First-principles data

RuNi3SiGe3 (No. 6) was studied in GGA-PBEsol, where its density of states within about 0.2 eV of the Fermi level equals 0.280 states/eV per atom.
Ga5NSb4 (P4/mmm) was studied in r²SCAN (remark: doubtful), where its density of states within about 0.2 eV of the Fermi level equals 0.411 states/eV per atom.
PdTe2 (P-3m1) (+1.6% biaxial strain in the (0001) plane) was studied in SCAN, where its density of states within about 0.2 eV of the Fermi level equals 0.457 states/eV per atom and its mean Fermi velocity equals 7.166 10⁵ m/s.
Within r²SCAN, CuPtAsI (No. 156) is found to have a density of states within about 0.2 eV of the Fermi level of 0.562 states/eV per atom and a mean Fermi velocity of 3.604 10⁵ m/s.
mitrofanovite Pt3Te4 (biaxially strained by +3% in the (0001) plane) was studied in r2SCAN+rVV10, where its density of states within about 0.2 eV of the Fermi level equals 0.328 states/eV per atom, its energy relative to the unstrained cell equals 23.48 meV/atom and its mean in-plane stress, positive in tension equals 5.259 GPa.
VNiSi (No. 216) was studied in GGA-PBEsol, where its density of states within about 0.2 eV of the Fermi level equals 1.324 states/eV per atom, its mean Fermi velocity equals 1.430 10⁵ m/s, its spin polarisation near the Fermi level equals 78.10 % and its largest spin moment on one atom equals 0.741 μB.
Within GGA-PBEsol, ordered Ta0.25Nb0.75N (No. 187) is found to have a density of states within about 0.2 eV of the Fermi level of 0.092 states/eV per atom.
Within GGA-PBE, Ru2PtNi (No. 123) (+2.4% uniaxial deformation along [100]) is found to have a density of states within about 0.2 eV of the Fermi level of 1.625 states/eV per atom, a mean Fermi velocity of 3.121 10⁵ m/s, an energy relative to the unstrained cell of 6.508 meV/atom and a uniaxial stress, positive in tension of 6.580 GPa.
ThCr2Si2-type BaRu2As2 (No. 139) (biaxially strained by -0.75% in the (001) plane) was studied in GGA-PBE, where its density of states within about 0.2 eV of the Fermi level equals 0.387 states/eV per atom, its energy relative to the unstrained cell equals 1.315 meV/atom and its mean in-plane stress, positive in tension equals -1.206 GPa.
Within RPBE, SrZrSe3 (No. 194) (at p = 2 GPa) (remark: doubtful) is found to have a density of states within about 0.2 eV of the Fermi level of 0.225 states/eV per atom.
Within GGA-PBEsol, VTaGe2 (No. 25) is found to have a density of states within about 0.2 eV of the Fermi level of 0.523 states/eV per atom and a mean Fermi velocity of 4.394 10⁵ m/s.
Within GGA-PBEsol, CrRuAs2 (No. 26) (remark: doubtful) is found to have a density of states within about 0.2 eV of the Fermi level of 0.719 states/eV per atom and a spin polarisation near the Fermi level of 4.90 %.
Within LAK, TiCrCN (No. 160) (remark: not the ground state) is found to have a density of states within about 0.2 eV of the Fermi level of 0.341 states/eV per atom, a mean Fermi velocity of 4.031 10⁵ m/s, a spin polarisation near the Fermi level of 48.22 % and a largest spin moment on one atom of 2.531 μB.
Ge2Si (No. 139) was studied in DFT-LDA (remark: doubtful), where its density of states within about 0.2 eV of the Fermi level equals 0.443 states/eV per atom.
Within DFT-LDA, HfZrCrN3 (No. 44) (remark: doubtful) is found to have a density of states within about 0.2 eV of the Fermi level of 0.425 states/eV per atom.
Au5Sn (R32) (-4.5% uniaxial strain along [1-100]) was studied in PBE+D3(BJ), where its density of states within about 0.2 eV of the Fermi level equals 0.264 states/eV per atom.